formula	space group	case	functional	remark	result
monoclinic HfO2	P21/c	Si on Hf's site next to interstitial N	PBE0	the host may rearrange around Si_Hf–N_i(-3)	transition level (-/3-) above E_v 4.04 eV
M'-lutetium tantalate	P2/c	interstitial Ta	r²SCAN with HSE06 band edges	-	transition level (5+/4+) above E_v 3.01 eV; transition level (5+/4+) below E_c 2.74 eV; transition level (4+/3+) above E_v 3.12 eV; transition level (4+/3+) below E_c 2.63 eV; triple donor level (3+/2+) above E_v 3.57 eV; triple donor level (3+/2+) below E_c 2.18 eV
Bi2Se2S	Pnma	N on S's site	r²SCAN+rVV10 with HSE06 band edges	-	triple donor level (3+/2+) above E_v 0.40 eV; triple donor level (3+/2+) below E_c 1.14 eV; double donor level (2+/+) above E_v 0.54 eV; double donor level (2+/+) below E_c 1.00 eV; transition level (+/-) above E_v 0.56 eV; transition level (+/-) below E_c 0.98 eV
4H-silicon carbide	-	interstitial W atom	r²SCAN with HSE06 band edges	-	donor level (+/0) above E_v 2.04 eV; donor level (+/0) below E_c 1.11 eV